First-principles data

compound; symmetry; method; result
Y4NiRh3; Pmmm; r2SCAN meta-GGA; "Y 4d PDOS at EF (states/eV/Y atom) 0.38; Ni 3d PDOS at EF (states/eV/Ni atom) 0.67; Rh 4d PDOS at EF (states/eV/Rh atom) 0.43"
GaZn2PtBa; No. 44; r2SCAN meta-GGA; "Ba 5d PDOS at EF (states/eV/Ba atom) 0.54; Pt 5d PDOS at EF (states/eV/Pt atom) 0.21; Zn 3d PDOS at EF (states/eV/Zn atom) 0.008; Ga 4s PDOS at EF (states/eV/Ga atom) 0.052; Ga 4p PDOS at EF (states/eV/Ga atom) 0.69"
Rh2ZrLa; No. 123; r2SCAN meta-GGA; "La 5d PDOS at EF (states/eV/La atom) 0.90; La 4f PDOS at EF (states/eV/La atom) 0.096; Zr 4d PDOS at EF (states/eV/Zr atom) 0.62; Rh 4d PDOS at EF (states/eV/Rh atom) 0.42"
ordered MgIn0.5Ga0.5; No. 225; r2SCAN meta-GGA; "In 5s PDOS at EF (states/eV/In atom) 0.058; In 5p PDOS at EF (states/eV/In atom) 0.37; Ga 4s PDOS at EF (states/eV/Ga atom) 0.10; Ga 4p PDOS at EF (states/eV/Ga atom) 0.27"